DFT results

| compound | symmetry | theory | remark | result | expt. |
|---|---|---|---|---|---|
| Hf<sub>3</sub>W<sub>3</sub>Si<sub>2</sub>C<sub>4</sub> | #156 | SevenNet-l3i5 (machine-learned potential) | - | elastic constant C44 113.0 GPa; Poisson's ratio (Hill average) 0.346; longitudinal speed of sound in a polycrystal 5.059 km/s; transverse speed of sound in a polycrystal 2.455 km/s; elastic Debye temperature 346.1 K | - |
| Sr<sub>3</sub>HfSn<sub>2</sub>O<sub>9</sub> | #123 | CHGNet 0.3.0 (machine-learned potential) | - | elastic constant C44 59.41 GPa; Poisson's ratio (Hill average) 0.301; longitudinal speed of sound in a polycrystal 6.254 km/s; transverse speed of sound in a polycrystal 3.335 km/s; elastic Debye temperature 459.8 K | - |
| W<sub>3</sub>Nb<sub>3</sub>Co<sub>7</sub> | #160 | PET-OMat-S (machine-learned potential) | - | elastic constant C44 84.26 GPa; Poisson's ratio (Hill average) 0.296; longitudinal speed of sound in a polycrystal 5.527 km/s; transverse speed of sound in a polycrystal 2.974 km/s; elastic Debye temperature 417.7 K | - |
| PbSnSe<sub>2</sub> | #123 | DFT-PBE | doubtful | elastic constant C44 17.69 GPa; Poisson's ratio (Hill average) 0.253; longitudinal speed of sound in a polycrystal 3.507 km/s; transverse speed of sound in a polycrystal 2.016 km/s; elastic Debye temperature 217.4 K | - |
| SnGe<sub>3</sub>Se<sub>3</sub>Te | #123 | MACE-MPA-0 (machine-learned potential) | - | elastic constant C44 14.46 GPa; Poisson's ratio (Hill average) 0.284; longitudinal speed of sound in a polycrystal 3.978 km/s; transverse speed of sound in a polycrystal 2.185 km/s; elastic Debye temperature 247.7 K | - |
| TiSiC<sub>2</sub> | #160 | SevenNet-l3i5 (machine-learned potential) | - | elastic constant C44 35.52 GPa; Poisson's ratio (Hill average) 0.331 | - |
| wurtzite GaSb | #186 | DFT-PBEsol | - | elastic constant C44 23.73 GPa | - |
| HfTaAl<sub>3</sub>C<sub>4</sub> | #187 | PET-OMat-S (machine-learned potential) | - | elastic constant C44 157.4 GPa | - |
| AuAg<sub>3</sub>In<sub>2</sub> | #187 | MACE-MPA-0 (machine-learned potential) | - | elastic constant C44 4.71 GPa | - |
| Hf<sub>2</sub>AgCd | #99 | PET-OMAD-S (machine-learned potential) | - | elastic constant C44 65.32 GPa; Poisson's ratio (Hill average) 0.307; longitudinal speed of sound in a polycrystal 3.583 km/s; transverse speed of sound in a polycrystal 1.892 km/s; elastic Debye temperature 232.6 K | - |
| Ga2AlP2As | P3m1 | GFN1-xTB (tight binding) | - | elastic constant C44 31.58 GPa; Poisson's ratio (Hill average) 0.269; Vickers hardness (empirical estimate) 5.377 GPa; longitudinal speed of sound in a polycrystal 5.493 km/s; transverse speed of sound in a polycrystal 3.087 km/s; elastic Debye temperature 362.4 K | - |
| Ga<sub>3</sub>As<sub>2</sub>Sb | #119 | PET-MAD-S 1.6 (machine-learned potential) | - | elastic constant C44 47.76 GPa; Poisson's ratio (Hill average) 0.236; Vickers hardness (empirical estimate) 5.619 GPa; longitudinal speed of sound in a polycrystal 4.479 km/s; transverse speed of sound in a polycrystal 2.632 km/s; elastic Debye temperature 297.9 K | - |
| NbSi<sub>4</sub>CGe<sub>4</sub> | #160 | MACE-MPA-0 (machine-learned potential) | - | elastic constant C44 16.78 GPa | - |
| Co3NiCu | R3m | SevenNet-0 (machine-learned potential) | - | elastic constant C44 35.93 GPa; Poisson's ratio (Hill average) 0.385; longitudinal speed of sound in a polycrystal 5.700 km/s; transverse speed of sound in a polycrystal 2.462 km/s; elastic Debye temperature 371.2 K | - |
| SiSn | P63mc | DFT-PBEsol | - | elastic constant C44 30.55 GPa; Poisson's ratio (Hill average) 0.243; Vickers hardness (empirical estimate) 5.795 GPa; longitudinal speed of sound in a polycrystal 4.992 km/s; transverse speed of sound in a polycrystal 2.909 km/s; elastic Debye temperature 320.7 K | - |
| MnCuHg<sub>2</sub> | #123 | MACE-MPA-0 (machine-learned potential) | - | elastic constant C44 36.21 GPa; Poisson's ratio (Hill average) 0.386; longitudinal speed of sound in a polycrystal 3.008 km/s; transverse speed of sound in a polycrystal 1.296 km/s; elastic Debye temperature 167.4 K | - |
| PtCu4 | R-3m | PET-OMat-S (machine-learned potential) | - | elastic constant C44 49.81 GPa; Poisson's ratio (Hill average) 0.330; longitudinal speed of sound in a polycrystal 4.563 km/s; transverse speed of sound in a polycrystal 2.299 km/s; elastic Debye temperature 327.9 K | - |
| Hg<sub>2</sub>TeS | #166 | DFT (LDA) | - | elastic constant C44 33.96 GPa; transverse speed of sound in a polycrystal 1.570 km/s; elastic Debye temperature 185.2 K | - |
| Hf<sub>3</sub>Si<sub>3</sub>N<sub>8</sub> | #146 | PET-OMAD-S (machine-learned potential) | - | elastic constant C44 82.66 GPa; Poisson's ratio (Hill average) 0.302; longitudinal speed of sound in a polycrystal 5.727 km/s; transverse speed of sound in a polycrystal 3.049 km/s; elastic Debye temperature 448.5 K | - |
| Fe4SnSi3 | R3 | PET-OMat-S (machine-learned potential) | - | elastic constant C44 87.63 GPa | - |
| Sc2AlGaP4 | P4/mmm | PET-MAD-S 1.6 (machine-learned potential) | - | elastic constant C44 32.60 GPa | - |
| Fe | #225 | DFT-PBEsol | doubtful | elastic constant C44 266.1 GPa; Poisson's ratio (Hill average) 0.253; longitudinal speed of sound in a polycrystal 7.799 km/s; transverse speed of sound in a polycrystal 4.487 km/s; elastic Debye temperature 692.0 K | Fe (Im-3m): longitudinal speed of sound = 6 km/s (polycrystal, Armco iron, commercial purity), transverse speed of sound = 3.23 km/s (293 K, isotropic solid); Fe (α, Im-3m): Poisson's ratio = 0.29 (298 K), Debye temperature = 467 K (bulk) |
| SnGeSi<sub>14</sub> | #111 | GFN1-xTB (tight binding) | - | elastic constant C44 51.66 GPa; Poisson's ratio (Hill average) 0.282; Vickers hardness (empirical estimate) 6.354 GPa; longitudinal speed of sound in a polycrystal 7.192 km/s; transverse speed of sound in a polycrystal 3.960 km/s; elastic Debye temperature 464.7 K | - |
| NiCu2Al6 | P-3m1 | PET-OMat-S (machine-learned potential) | - | elastic constant C44 38.69 GPa; Poisson's ratio (Hill average) 0.320; longitudinal speed of sound in a polycrystal 6.058 km/s; transverse speed of sound in a polycrystal 3.120 km/s; elastic Debye temperature 414.7 K | - |